Computed values

We ran SOGGA on In2GaAl3N6 (indium gallium aluminum nitride) in P3m1 and found that its theoretical bandgap energy is 0.71 eV.
When HfZr2SiC4 in P3m1 is calculated with r²SCAN (remark: without LO-TO splitting), the maximum zone-center phonon frequency (no LO-TO splitting) is 767 cm^-1.
We ran PBEsol on ZrCdNAs in R-3m and found that its DOS near E_F (about ±0.2 eV) is 0.188 states/eV per atom.
When the Ba-Zn-Ni compound BaZn2Ni in R-3m is calculated with r²SCAN, the ρ(300 K) is 35.1 uOhm cm.
When the Ta-W-Ru compound TaW3Ru2 in Cmm2 is calculated with r2SCAN+SOC, the E_f is 0.11 eV atom⁻¹.
When GaAl3As3Sb in R3m is calculated with r2SCAN-L, the hole conductivity effective mass (directional harmonic mean) is 0.204 m0.
We ran LDA on nickel(II) sulfide in R-3m and found that its DOS near E_F (about ±0.2 eV) is 0.652 states/eV per atom and its average Fermi velocity is 4.451 10⁵ m/s.
We ran HSE06 on Sc2Rh6B (scandium rhodium boride) in Fm-3m (in the Ti2Rh6B lattice) and found that its theoretical bandgap energy is 0.00 eV.